DFT results

We ran r²SCAN+rVV10 on the (111) surface of V2ReTc in Fm-3m and found that its specific surface energy is 3.9 J/m². We ran HSE06+D3 on Ruddlesden–Popper Cd<sub>2</sub>Cs<sub>3</sub>Cl<sub>7</sub> and found that its net spin moment is 0.0 μB per atom. We ran r2SCAN on BaNiGa in Pnma and found that its E<sub>f</sub> is -0.4 eV per atom. We ran HSE06 on monoclinic TiYO<sub>3</sub>Br in C2/m, no. 12 and found that its calculated minimum direct band gap is 4.38 eV.